DFT-PBEsol predicts that the (112̄0) Cd₂Hg₂SSe₃ surface (P3m1) (10.7 Å slab) has a computed smallest direct gap of 0.916 eV.
AM05 gives the (100) surface of matlockite-type BaFI (P4/nmm) (13.8 Å film) a computed smallest direct gap of 4.185 eV.